First-principles data

| compound | case | functional | remark | Δ(E_VBM − EF) on switching on spin-orbit coupling for the pristine host in the rigid-band approximation (RBA) at the same p-type carrier density [eV] |
|---|---|---|---|---|
| Si3Ge (P-4m2) with B on 0.694% of the Si sites (2.5×10²⁰ cm⁻³) | ordered alloy, periodic array of neutral dopants, site beside 4 Si, at the undoped r2SCAN lattice, site symmetry -42m | DFT (r2SCAN) | not checked against measurements; another form is close in energy, and other methods may prefer it | 0.035 |